DFT results

half-Heusler ScPdSb (F-43m) by WC -> ΔH_f -1.08 eV/atom
Si3As4 (Fd-3m) by PET-OMat-S (machine-learned potential) -> ΔH_f 0.15 eV/atom
Ga2NP (R3m) by LDA -> mean atomic volume 15.3 Å^3/atom
Cd3In2O6 (R3m, no. 160) by WC (remark: doubtful: it includes the strain energy of another functional's geometry) -> ΔH_f -1.25 eV/atom
AlGeSbSe (P3m1, no. 156) by HSE06+D3(BJ) -> theoretical E_g (direct) 1.107 eV, directionally averaged hole effective mass (harmonic mean) 0.258 mₑ
NbO8Sc2Ta (P-1, no. 2) by HSE06 -> mean atomic volume 11.8 Å^3/atom
Al3As2In4Sb5 (R3m, no. 160) by HISS -> mean atomic volume 30.1 Å^3/atom
Li2MnSe4Sn (I-4, no. 82), +3% biaxial (001) strain at constant perpendicular cell length by SCAN -> magnetization M 0.00 μ_B/atom
Mg2O5Zn3 (Imm2, no. 44) by r2SCAN+D3(BJ)-ATM -> directionally averaged hole effective mass (harmonic mean) 1.239 mₑ
As4Ga2Sr3 (C2/m, no. 12) by r2SCAN -> N(E) within ~0.2 eV of E_F 0.078 states/eV per atom
F6LaRb3 (C2/m, no. 12) by SevenNet-0 (machine-learned potential) -> mean atomic volume 23.8 Å^3/atom
Ba2O6PbZr (I4/m, no. 87) by PET-MAD-S 1.6 (machine-learned potential) -> mean atomic volume 15.3 Å^3/atom
Se4TiZr (C2/m, no. 12) by r2SCAN-L (remark: doubtful: it includes the strain energy of another functional's geometry) -> ΔH_f -1.35 eV/atom
Sb2Se2Te (R-3m, no. 166), under +1.5% shear between [11-20] and [0001] by M06 -> theoretical E_g (direct) 1.712 eV
MgOS5V2 (Cm, no. 8) by r2SCAN (remark: doubtful) -> directionally averaged hole effective mass (harmonic mean) 1.169 mₑ
MgS2Se2Zn3 (R3m, no. 160) by CAM-B3LYP+SOC -> theoretical E_g 5.12 eV